At the B3LYP-D4/C-PCM with 12 explicit outer waters level, [MoO4]2- (solvent: water) (four-coordinate tetrahedral, total spin 0) shows an average Mo=O bond length of 1.772 Å, a mean number of H-bonds donated by the solute to the outer waters of 0.0 and a mean number of H-bonds accepted by the solute from the outer waters of 8.7.